CuAu3Ag2Zn8 [Pm, no. 6]
functional: SG4
remark: doubtful: it includes the strain energy of another functional's geometry
energy of mixing from Au2AgZn4 and Cu2AgZn4 in the R-3m structure: 11.68 meV/atom

Cu3AuAg2Zn8 [Pm, no. 6]
functional: WC
remark: doubtful: it includes the strain energy of another functional's geometry
energy of mixing from Au2AgZn4 and Cu2AgZn4 in the R-3m structure: 37.16 meV/atom